{"compound": "AlB2-type YB2", "system": "Cd dopant on an Y site, sublattice concentration 1/8", "method": "DFT-HSE06", "ΔE_sub [eV]": 3.01}
{"compound": "mitrofanovite Pt3Te4", "space_group": "R-3m", "system": "Sc dopant on a Pt site (next to 3 Pt and 3 Te), sublattice concentration 1/12", "method": "vdW-DF2", "average DOS within approximately ±0.4 eV of the Fermi level [states/eV per atom]": 0.496}
{"compound": "TaMnIrRh", "space_group": "I-4m2", "system": "neutral Mn vacancy, supercell of 32 atoms", "method": "DFT-r2SCAN", "average DOS within approximately ±0.4 eV of the Fermi level [states/eV per atom]": 0.663, "spin polarization ratio near the Fermi energy [%]": -7.29, "maximum local spin moment [μB]": 3.742}
{"compound": "Ca2Ni4PAs3", "space_group": "P-4m2", "system": "S substituting for P, 1 in 4", "method": "DFT-HSE06", "ΔE_sub [eV]": 0.05}
{"compound": "ZrSnSe4", "space_group": "P2/c", "system": "atomically thin sheet, 1-layer", "method": "HSE06+D3", "calculated minimum direct band gap [eV]": 1.409}
{"compound": "(010)-oriented AlNbO4 surface", "space_group": "P2_12_12", "system": "9.9 Å thin film", "method": "DFT-r2SCAN", "surface energy per unit area [J/m2]": 1.31}
{"compound": "WMo2Al8", "space_group": "C2/m", "system": "Ga dopant on an Al site (next to 8 Al, 3 Mo and 1 W), sublattice concentration 1/24", "method": "DFT-HSE06", "ΔE_sub [eV]": 0.26}
{"compound": "La2Rh3Zn", "space_group": "P6_3/mmc", "method": "PET-OMat-S (machine-learned potential)", "elastic stiffness c44 [GPa]": 0.87, "ν (Hill average)": 0.435}
{"compound": "La3Pt2Si4", "space_group": "C2/m", "system": "neutral antisite Pt on the Si sublattice (next to 2 Pt and 1 Si), supercell of 27 atoms", "method": "AM05", "average DOS within approximately ±0.4 eV of the Fermi level [states/eV per atom]": 0.614}
{"compound": "(010)-oriented TaMoSi surface", "space_group": "Ima2", "system": "6.0 Å thin film", "method": "DFT-r2SCAN", "calculated band-gap energy [eV]": 0.00}
{"compound": "(10-10)-oriented NiCuSn2 surface", "space_group": "P-3m1", "system": "13.9 Å thin film", "method": "DFT-r2SCAN", "surface energy per unit area [J/m2]": 1.09}
{"compound": "Zn2CdS3", "space_group": "Cmc21", "system": "(110) surface, 5.8 Å film", "method": "DFT-r2SCAN", "electron affinity χ [eV]": 3.47}